Calculated properties

Task: estimate the rev-vdW-DF2 result for the reaction SiHBr3* → SiBr3* + H* on Si-terminated C49-TiSi2(021) (axes a < c < b) (remark: this method missed its lab check).
Answer: activation energy from the adsorbed reactant 0.11 eV and E_TS relative to the gas-phase reactant -0.31 eV

Task: estimate the r2SCAN+rVV10//rev-vdW-DF2 result for (CH3)2NNH2(a) → N(CH3)2(a) + NH2(a) on the rhodium (111) surface (remark: the same calculation in rev-vdW-DF2 missed its lab check; the slab's lower magnetic state isn't used).
Answer: activation energy from the adsorbed reactant 0.48 eV and E_TS relative to the gas-phase reactant -1.50 eV

Q: What does RPBE//rev-vdW-DF2 give for the reaction SiCl3* → SiCl2* + Cl* on Si-terminated tetragonal MoSi2(112)?
A: The activation energy from the adsorbed reactant is 0.61 eV.

Task: estimate the RPBE//rev-vdW-DF2 result for the reaction Co(iPr-amd)2* → Co(CH3CH(CH2)NC(CH3)NCH(CH3)CH3)(iPr-amd)* + H* on Al/Co-terminated CoAl(110) (iPr-amd: N,N'-diisopropylacetamidinate) (remark: the program warned about an electronic state; may be bound too weakly, as this method favours another spin; the reactant is unbound in this method, so this means little).
Answer: activation energy from the adsorbed reactant 1.42 eV

Q: What does rev-vdW-DF2 give for the dissociation of adsorbed CH3CHC(O)CCHC into adsorbed CH2CHC(O)CCHC and H on Mo(110) (remark: this method missed its lab check)?
A: The activation energy from the adsorbed reactant is 0.34 eV.

Task: estimate the optB88-vdW//rev-vdW-DF2 result for the reaction Mo((CH3)3CN)2(HN(CH3)2)(NH)* → Mo((CH3)3CN)2(NH)* + HN(CH3)2* on Mo/N-terminated β-Mo2N(001) (remark: the same calculation in rev-vdW-DF2 missed its lab check).
Answer: activation energy from the adsorbed reactant 0.28 eV

Task: estimate the r2SCAN+rVV10//rev-vdW-DF2 result for the reaction Ti(N(CH3)2)3* → Ti(N(CH3)2)2* + N(CH3)2* on N/Ti-terminated TiN(100) (remark: the same calculation in rev-vdW-DF2 missed its lab check).
Answer: activation energy from the adsorbed reactant 1.61 eV

Q: What does rev-vdW-DF2 give for the reaction Ru(C6H6)* → Ru(cyclo[CCHCHCHCHCH])* + H* on Ru(10-15) (remark: this method missed its lab check; the barrier may be too low, as DFT didn't follow the whole path)?
A: The activation energy from the adsorbed reactant is 0.85 eV.